Calculated properties

TiMoCN (Cm)
functional: SevenNet-0 (machine-learned potential)
bulk modulus B0: 237 GPa

ordered Ge₀.₅Si₂.₅N₄ (Pm), -1.5% uniaxial strain along [010]
functional: PBE0@PBE
computed Eg (direct): 6.395 eV